Simulation summary

Ga2I3 (100) surface in P21/c, no. 14, film thickness 12.8 Å by HSE -> electron affinity χ 3.16 eV
Pb2ZnO2Cl2 in C2/m, no. 12, two-dimensional (2D) nanosheet, 1-layer slab by TASK -> electron affinity χ 1.09 eV